{"compound": "amorphous InGaZnO4 of low density (5.24 g/cm³)", "system": "O atom (bonded to 1 In, 1 Ga and 1 Zn; 2.87 Å from the defect) at an O vacancy (charge 0; the missing O was bonded to 2 In, 1 Ga and 1 Zn; nearest metals Ga at 1.6 Å, Zn at 1.7 Å, In at 2.5 Å, In at 3.2 Å and Ga at 3.8 Å)", "method": "LAK on r²SCAN geometries", "remark": "such values missed their lab check; a learned potential made the glass", "C_Q(¹⁷O) [MHz]": 4.92}